Simulation summary

crystal & case & method & remark & percentage of sites with q = +1 as the lowest-energy charge state [%] & percentage of sites with q = -1 as the lowest-energy charge state [%] \\
\hline
an O vacancy holding one H in amorphous Sn-Zn oxide (Sn:Zn = 1:2) & 12 sampled sites that can trap electrons, Fermi level at the conduction band minimum & HSE06 & a learned potential made the glass; not checked against measurements & 92 & 8 \\